First-principles data

Y4HfZr3O14 in R-3m, +1.5% biaxial strain in the (0001) plane
functional: WC
calculated E_gap: 2.9 eV

Y4Sb3Bi in Pmmm
functional: rMS-RPBEl
calculated E_gap: 0.0 eV

MgHg5S2Te4 in P3m1, +1.2% (0001) biaxial strain
functional: DFT-LDA
calculated E_gap: 0.0 eV

GaInAl2N4 in C2/m, constrained to the ScInAl2N4 lattice
functional: DD-r²SCANH
calculated E_gap: 3.3 eV